Calculations on Na3Sc2SbTe6 (C2/m) with HSE06 yield a calculated bandgap of 2.0 eV.
Calculations on Y4NiCu3 (Pmm2) with r²SCAN yield a DOS(EF) of 0.71 per eV per atom.
With r²SCAN, we obtain for Sr5Zn2Sn5 (C2/m) a width of the hyperbolic frequency range of 0.59 eV and an average imaginary part of the interband relative permittivity (800–2500 nm) of 27.
With r²SCAN, we obtain for KDP (KH2PO4) (I-42d) an abs(CQ) for H of 0.033 MHz, a highest H NQR frequency of 0.026 MHz, an electric field gradient (EFG) Vzz at phosphorus nuclei of 0.54 ×10²¹ V/m², an asymmetry parameter of the electric field gradient at P of 0.00, an electric field gradient (EFG) Vzz at oxygen nuclei of 9.10 ×10²¹ V/m² and an asymmetry parameter of the electric field gradient at O of 0.57.